DFT results

## interstitial Mg in amorphous SiBCN containing 8% H, Fermi level at mid-gap
r2SCAN results
remark: not checked against measurements; the glass is a bond-switching model; no lower charge was tried; the guest binds to a flaw of the glass in some cells
lowest-energy charge state: 0.00 e

## AlN (P6_3mc, hexagonal), Al-site Ga at an a-type TED, Burgers vector 1/3⟨11-20⟩, line along [0001], glide plane (1-100), core structure: 4 ring, one defect per 10.0 Å of line
HSE06 on r2SCAN geometries results
remark: not checked against measurements
most stable charge state at the dislocation core with the Fermi level at mid-gap: 0.00 e
ground-state charge of the defect in bulk material away from the dislocation, EF at the middle of the band gap: 0.00 e
charge transition level ε(0/-1) at the dislocation core, relative to the bulk VBM: 3.50 eV

## added Cu atom in a-Ta3N5, Fermi level at mid-gap
DD-PBE0 on r2SCAN geometries results
remark: not checked against measurements; a learned potential made the glass
lowest-energy charge state: 1 e

## additional Sr atom in carbon-doped oxide (SiCOH) with one methyl per Si atom, Fermi level at mid-gap
PBEsol on r2SCAN geometries results
remark: not checked against measurements; the glass is a bond-switching model
lowest-energy charge state: 2 e

## an extra Na atom in amorphous MgAl2O4, Fermi level at mid-gap
DD-PBE0 on r2SCAN geometries results
remark: not checked against measurements; a learned potential made the glass
lowest-energy charge state: 1 e

## added In atom in a-Si4O5N2, Fermi level at mid-gap
HSE06 on r2SCAN geometries results
remark: not checked against measurements; a learned potential made the glass
lowest-energy charge state: 1 e

## added Zn atom in a-TiO2, Fermi level at mid-gap
DD-PBE0 on r2SCAN geometries results
remark: not checked against measurements; a learned potential made the glass
lowest-energy charge state: 2 e

## an extra Sn atom in amorphous AlN, Fermi level at mid-gap
PBEsol on r2SCAN geometries results
remark: not checked against measurements; a learned potential made the glass
lowest-energy charge state: 1 e

## interstitial Ga in organosilicate glass (SiCOH), CH3/Si = 1/3, Fermi level at mid-gap
DD-PBE0 on r2SCAN geometries results
remark: not checked against measurements; the glass is a bond-switching model
lowest-energy charge state: 1 e

## added Be atom in a-Si3N4, Fermi level at mid-gap
PBEsol on r2SCAN geometries results
remark: not checked against measurements; a learned potential made the glass; no lower charge was tried; the guest binds to a flaw of the glass in some cells
lowest-energy charge state: 0.00 e

## an extra Cu atom in amorphous La2Hf2O7, Fermi level at mid-gap
r2SCAN results
remark: not checked against measurements; a learned potential made the glass
lowest-energy charge state: 1 e

## added In atom in a-Si:H (H content 10 at.%), Fermi level at mid-gap
HSE06 on r2SCAN geometries results
remark: not checked against measurements; a learned potential made the glass; the cell was lower at charge 0, which isn't counted
lowest-energy charge state: 1 e

## interstitial Li atom in OSG (SiCOH) with two methyl groups per three Si atoms, Fermi level at mid-gap
r2SCAN results
remark: not checked against measurements; the glass is a bond-switching model
lowest-energy charge state: 1 e

## added Zn atom in a-Al2SiO5, Fermi level at mid-gap
PBEsol on r2SCAN geometries results
remark: not checked against measurements; a learned potential made the glass
lowest-energy charge state: 2 e

## interstitial Ga impurity in hydrogenated silicon carbonitride dielectric (amorphous SiCN:H, [H] = 39 at.%), Fermi level at mid-gap
HSE06 on r2SCAN geometries results
remark: not checked against measurements; the glass is a bond-switching model
lowest-energy charge state: 1 e

## added Li atom in a-GeO2, Fermi level at mid-gap
r2SCAN+rVV10 on r2SCAN geometries results
remark: not checked against measurements; a learned potential made the glass
lowest-energy charge state: 1 e

## SiC (P6_3mc, hexagonal), Ni interstitial at the Si-core 90° basal Shockley partial dislocation, 4H polytype, Burgers vector 1/3⟨1-100⟩, line along ⟨11-20⟩, glide plane (0001), core structure: glide set, with the double-period reconstruction, one defect per 12.3 Å of line
HSE06 on r2SCAN geometries results
remark: not checked against measurements
most stable charge state at the dislocation core with the Fermi level at mid-gap: 0.00 e
ground-state charge of the defect in bulk material away from the dislocation, EF at the middle of the band gap: 0.00 e
charge transition level ε(+2/+1) at the dislocation core, relative to the bulk VBM: 0.91 eV
charge transition level ε(+1/0) at the dislocation core, relative to the bulk VBM: 1.39 eV
charge transition level ε(0/-1) at the dislocation core, relative to the bulk VBM: 2.58 eV
charge transition level ε(-1/-2) at the dislocation core, relative to the bulk VBM: 2.78 eV

## interstitial Mo in amorphous SiOCN containing 11% H, Fermi level at mid-gap
DD-PBE0 on r2SCAN geometries results
remark: not checked against measurements; the glass is a bond-switching model; no lower charge was tried
lowest-energy charge state: 0.00 e

## added Na atom in a-MgSiO3, Fermi level at mid-gap
r2SCAN results
remark: not checked against measurements; a learned potential made the glass
lowest-energy charge state: 1 e

## added Mg atom in a-Al2SiO5, Fermi level at mid-gap
r2SCAN+rVV10 on r2SCAN geometries results
remark: not checked against measurements; a learned potential made the glass
lowest-energy charge state: 2 e

## an extra Ga atom in amorphous Al2O3, Fermi level at mid-gap
HSE06 on r2SCAN geometries results
remark: not checked against measurements; a learned potential made the glass
lowest-energy charge state: 1 e

## interstitial Ru impurity in hydrogenated silicon carbonitride dielectric (amorphous SiCN:H, [H] = 39 at.%), Fermi level at mid-gap
r2SCAN+rVV10 on r2SCAN geometries results
remark: not checked against measurements; the glass is a bond-switching model
lowest-energy charge state: 0.00 e

## an extra In atom in silicon-rich hydrogenated amorphous silicon nitride (SiN:H) with 13% H, Fermi level at mid-gap
r2SCAN results
remark: not checked against measurements; the glass is a bond-switching model
lowest-energy charge state: 1 e

## added Zn atom in a-ZrO2, Fermi level at mid-gap
r2SCAN results
remark: not checked against measurements; a learned potential made the glass
lowest-energy charge state: 2 e